Simulation summary

## wurtzite GaN (No. 186), In_{Ga}-Ga_{i} complex, charge +3, atom: N with 3 Ga at 1.92 to 1.94 Å and 1 In at 2.10 Å, 2.1 Å from the defect
PBEsol ΔSCF on r2SCAN geometries results
remark: such values missed their lab check
core-level N 1s binding-energy shift (relative to the perfect crystal): 0.81 eV

## rock-salt BaO supercell with 2 of its 16 Ba atoms replaced by Mg, single SQS, zero stress, space group Cm, pseudocubic a ≤ b ≤ c
DFT (LDA) results
remark: not checked against measurements; the cell is polar, so this may be a frozen ferroelectric's response; includes local shifts around the defects
ionic polarization from formal charges: 21.9 μC/cm²

## amorphous In-Ga-Zn-O (In:Ga:Zn = 4:2:3), In atom (neighbours O at 2.07, 2.12, 2.19, 2.26 and 2.37 Å; H at 2.06 Å; nearest metal Ga at 3.16 Å; 2.06 Å from the defect) at an O vacancy with one H 2.8 Å away (charge 0; as H on metal; the missing O was bonded to 2 In and 1 Ga; the metals nearest to the vacant site are Ga at 1.8 Å, Ga at 2.3 Å, In at 2.4 Å, Zn at 2.5 Å and In at 2.9 Å)
HSE06 on r2SCAN geometries results
remark: not checked against measurements; a learned potential made the glass; it may ionize in a larger cell; this method's Ga and In couplings were 30 to 70% too small in two measured radicals; the isotropic part lacks core polarization; this form is never the stable one in HSE06
isotropic ¹¹⁵In hyperfine coupling: 130 MHz
principal ¹¹⁵In hyperfine value (smallest in size): 119 MHz
principal ¹¹⁵In hyperfine value (middle in size): 120 MHz
principal ¹¹⁵In hyperfine value (largest in size): 152 MHz

## monoclinic HfO2 (No. 14), Lu_{Hf}-Vac_{O} complex, charge 0, spin 1/2, on the O site with 3 Hf at a mean 2.08 Å, about C1 symmetry, nucleus: O with 3 Hf at 2.05 to 2.11 Å, 2.11 Å from the atom with the most spin
r2SCAN on HSE06 geometries results
net spin on the atom (in its Voronoi cell): 0.049 electrons

## A-La2O3, Ge_{La}-O_{i} complex, charge +2, spin 1/2, about C1 symmetry, nucleus: O with 1 Ge at 1.77 Å and 3 La at 2.64 to 2.65 Å, 2.71 Å from the atom with the most spin
DFT-HSE06 results
principal ¹⁷O hyperfine value (smallest in size): 0.43 MHz
principal ¹⁷O hyperfine value (middle in size): 0.74 MHz
principal ¹⁷O hyperfine value (largest in size): -10.5 MHz
core-polarization part of the isotropic ¹⁷O hyperfine coupling: 2.80 MHz

## diamond (C), Pd_{C} center, charge -1, spin 3/2, about Td symmetry, nucleus: C with 4 C at 1.54 to 1.56 Å, 2.96 Å from the atom with the most spin, mean of 12 alike
DFT-HSE06 results
isotropic ¹³C hyperfine coupling a: 4.35 MHz
axial ¹³C hyperfine coupling b (A∥ = a + 2b): -0.40 MHz
net spin on the atom (in its Voronoi cell): 0.017 electrons
net s spin on the atom (in its PAW sphere): 0.002 electrons
net p spin on the atom (in its PAW sphere): 0.010 electrons

## second transition state in the aqueous cleavage of the Si-Si bond of SiH2-SiH2 in the ring SiH2(SiH2)4 (a cluster model of amorphous silicon) by water, 3 further explicit waters, in pure water, direct path with no adduct; at this point: 2 H transfers
ωB97M-V/SMD//B3LYP-D4 results
intrinsic atomic orbital charge on the central Si: 0.84 e
intrinsic atomic orbital charge on the leaving Si: -0.12 e

## amorphous gallium-zinc oxide (5:1 Ga:Zn), O atom (neighbours Ga at 1.83 Å (which has 4 O), Ga at 1.84 Å (4 O), Ga at 1.91 Å (4 O)), quenched sample no. 5, free of defects, convolved with a 1 eV broadening function, energies calibrated on the observed peak of ZnO
r2SCAN with a full core hole results
remark: not checked against measurements; a learned potential made the glass
peak cross-section of the O K-edge absorption (1st of 3 peaks): 0.97 Mb
peak cross-section of the O K-edge absorption (2nd of 3 peaks): 1.31 Mb
peak cross-section of the O K-edge absorption (3rd of 3 peaks): 0.43 Mb

## initially adsorbate-free monoclinic WO3(001) after uptake of 3.7 HF per nm², removal of one surface atom as WO2F2(g), cell area 1.08 nm²
rev-vdW-DF2//r2SCAN+rVV10 results
remark: not checked against measurements; an upper bound
removal energy (at the easiest site found, with any ligands taken from the surface): 3.56 eV

## Ce-substituted Zn0.67Mg0.33O in the zinc blende structure, 2.08% of cation sites, charge-balanced by empty cation sites (2.08% of cation sites), unstressed, disorder represented by a single Zn30Mg16CeO48 quasirandom cell
DFT-r2SCAN results
remark: not checked against measurements
energy relative to the wurtzite phase: 31.0 meV per formula unit

## amorphous indium-gallium oxide (1:2 In:Ga), O atom (neighbours In at 2.08 Å (which has 5 O), In at 2.09 Å (5 O), In at 2.15 Å (5 O)), quenched, defect-free, sample ID 3
r2SCAN ΔSCF results
remark: not checked against measurements; a learned potential made the glass
core-level O 1s binding-energy shift (relative to its element's mean in the defect-free film): -0.67 eV

## orthorhombic HfO2 (Pbcn, nonpolar) doped with 3.12 cation% Sc and 1.56 anion% H, unstressed, disorder represented by a single Hf31ScO63H quasirandom cell
r2SCAN+rVV10 results
effective coordination number of Sc: 5.8
mean bond length of Sc: 2.096 Å
effective coordination number of Hf: 5.8
mean bond length of Hf: 2.080 Å
effective coordination number of O: 2.9
mean bond length of O: 2.079 Å

## oxygen interstitial close to the amorphous Al2O3/amorphous In3GaZn2O8 interface, 2.4 Å from interface 1 inside amorphous In3GaZn2O8, coordinated by 2 Ga + 1 O in the +2 charge state and by 2 Ga + 1 Zn in the -2 state
DFT-HSE06 results
remark: one site in one model; the defect moves or rebonds away from this site; not converged with the cell's size; this method missed its lab check
effective correlation energy U (charge +1): 0.63 eV

## gaseous Mo(NtBu)2, name: bis(tert-butylimido)molybdenum
G0W0@ωB97X-D3(BJ)//ωB97X-D3(BJ) results
remark: not checked against measurements; a ground state's spin is unsure
binding energy of occupied level 7 (counted from the highest, with levels of like energy grouped): 10.0 eV
binding energy of occupied level 8 (counted from the highest, with levels of like energy grouped): 11.7 eV
binding energy of occupied level 9 (counted from the highest, with levels of like energy grouped): 12.0 eV
binding energy of occupied level 10 (counted from the highest, with levels of like energy grouped): 12.3 eV
binding energy of occupied level 11 (counted from the highest, with levels of like energy grouped): 12.6 eV
binding energy of occupied level 12 (counted from the highest, with levels of like energy grouped): 12.9 eV

## Ti2CN (No. 141), Bi diffusing by the vacancy mechanism, atomically ordered alloy, impurity substituting for titanium and paired with a vacant titanium site
PBEsol on r2SCAN geometries results
remark: the same calculation in r2SCAN missed its lab check; diffusion in real samples may be far faster
activation energy of diffusion with equilibrium vacancies (against bulk Ti): 9.97 eV

## reaction Ir(MeCp)(cod)* + O* → Ir(cyclo[CH2CH2CHCHCH2CHCHCH])(MeCp)* + OH* on Ir(100), cod: 1,5-cyclooctadiene
RPBE//rev-vdW-DF2 results
remark: this method puts whole depositions too far uphill; an adsorbate's ring lies on the surface, and has nearly left its metal; close to its periodic image, so may depend on the cell's size
reaction energy (each species adsorbed separately): -1.67 eV

## amorphous gallium-zinc oxide (1:1 Ga:Zn), O atom (bonded to 2 Ga and 1 Zn; 3.01 Å from the defect) at an O vacancy holding two H (charge 0; as two H on metals; the missing O was bonded to 2 Ga and 1 Zn; nearest metals Ga at 1.8 Å, Ga at 2.1 Å, Zn at 2.1 Å, Ga at 3.5 Å and Zn at 3.7 Å)
DFT-r2SCAN results
remark: such values missed their lab check; a learned potential made the glass
quadrupole coupling C_Q of ¹⁷O: 6.49 MHz
field-gradient asymmetry η: 0.35

## Ta5N6 (tantalum nitride) (No. 193), O_{i} center, p(O2) = 1 bar, compound formation neglected
PBEsol on rescaled r2SCAN geometries results
remark: not checked against measurements; the real crystal is probably full of vacancies, unlike this ideal one
log10 of the solubility in O atoms per host atom (100 °C): -17.9
log10 of the solubility in O atoms per host atom (400 °C): -12.2
log10 of the solubility in O atoms per host atom (800 °C): -9.6

## H-terminated Ge(111) (one H per surface Ge atom), etch step (*Ge)2GeF2 → the surface without it + GeF2(g) (GeF2 leaving; once the site has reacted with 1 HF), in-plane cell area of 1.25 nm²
r2SCAN+rVV10 results
remark: the saddle covers only part of the step; the saddle may be that of another motion
change in the cell's outward dipole (at the transition state, from the surface before the step): -0.03 e Å

## fluorinated monoclinic HfO2(-111) surface at a F coverage of 18.3 nm⁻², reaction HfCl3* + F* + SiCl4(g) → HfCl4* + SiFCl3(g) at a top Hf atom (originally bonded to 6 F; already out on the surface, 6.3 Å from its lattice site), 1.31 nm² cell of a rebuilt version of the surface
r2SCAN+rVV10 results
remark: not checked against measurements; a state may be metastable; includes a rearrangement of the surface; the surface has many rebuilt forms, and lower ones may exist; the surface is metastable, as it has a lower form
reaction energy of the ligand's uptake: -0.07 eV

## Si(100)-(2×1) with every dimer capped by one OH and one H, the OH groups aligned on one side of the row, surface O atom (bonded to H and Si, and to Ti of the adsorbate; donating an H bond to O; level with the adsorbate-free surface's top heavy atom) beside intact adsorbed TiBr4, coverage = 0.85/nm2
r2SCAN+rVV10 results
remark: the surface is metastable, as it has a lower form
bond length O-H: 0.98 Å
bond length O-Si: 1.73 Å
bond length O-Ti (to the adsorbate): 2.17 Å
hydrogen-bond length from H to its acceptor (donated to O): 1.96 Å

## α-cristobalite SiO2(101) slab with 4.9 single Si–OH groups per square nanometer of surface, reaction O-W(NtBu)2(NMe2)* + H → O-W(NtBu)2* + HNMe2 (ligand's removal by a hydrogen atom; following O-H* + W(NtBu)2(NMe2)2 → O-W(NtBu)2(NMe2)* + HNMe2; the grafted W is bonded to one O of the surface), simulation cell of area 1.63 nm²
RPBE//r2SCAN+rVV10 results
remark: not checked against measurements
reaction energy (from the separated reactants to the separated products): -0.83 eV
reaction energy (from the separated reactants to the adsorbed products, before desorption): -1.32 eV
desorption energy of the gaseous product: 0.49 eV

## protonolysis reaction Ta(NH2)3Br2(g) + NH3(g) → Ta(NH2)4Br(g) + HBr(g)
PW6B95-D3(BJ)//ωB97X-D3(BJ) results
remark: the same calculation in ωB97M-V missed its lab check on transition metals' reaction enthalpies
reaction enthalpy at 298 K: 69.3 kJ/mol

## gaseous SbS2, name: antimony disulfide
G0W0@ωB97X-D3(BJ)//ωB97X-D3(BJ) results
remark: not checked against measurements
binding energy of occupied level 7 (counted from the highest, with levels of like energy grouped): 12.6 eV
binding energy of occupied level 8 (counted from the highest, with levels of like energy grouped): 16.0 eV
binding energy of occupied level 9 (counted from the highest, with levels of like energy grouped): 16.5 eV
binding energy of occupied level 10 (counted from the highest, with levels of like energy grouped): 20.9 eV
binding energy of occupied level 11 (counted from the highest, with levels of like energy grouped): 21.5 eV
binding energy of occupied level 12 (counted from the highest, with levels of like energy grouped): 22.5 eV